Formula, Symmetry, Functional, Remark, Computed energy band gap [eV]
Al2(SO4)(OH)3Cl·6H2O, "C2/c, monoclinic", hybrid DFT (HSE06), -, 7.35
Ag2Bi2Ca, "P2_1/m, monoclinic", hybrid DFT (HSE06), -, 0.00
Cr4LaN4, "I4/m, tetragonal", hybrid DFT (HSE06), -, 0.00
C3H9Cl4SSb, "C2/c, monoclinic", hybrid DFT (HSE06), -, 3.79
K2RhS2, "Immm, orthorhombic", hybrid DFT (HSE06), -, 1.36
Co9Ga4Nd, "I4/mcm, tetragonal", DFT (r2SCAN), 4f levels left out, 0.00
Ag2F5Ni, "Pbam, orthorhombic", hybrid DFT (HSE06), -, 0.00
CdO4TiZn, "Cmcm, orthorhombic", hybrid DFT (HSE06), -, 4.16
Cs5CaNi4F15, P63/mmc, hybrid DFT (HSE06), -, 6.33
La2Ce3PuN6, C2/m, DFT (r2SCAN), -, 0.00
CsNa2TlI4, P2/m, hybrid DFT (HSE06), -, 3.80
HPo2Ta, "R3m, rhombohedral", hybrid DFT (HSE06), -, 1.38
Ac3CeCs3S8, "R-3m, rhombohedral", hybrid DFT (HSE06), -, 2.53
Mn6O5F7, Amm2, hybrid DFT (HSE06), -, 0.00
Sc3Se2Si, "C2/c, monoclinic", hybrid DFT (HSE06), -, 0.00
Sr3TaN3, P63/m, hybrid DFT (HSE06), -, 1.47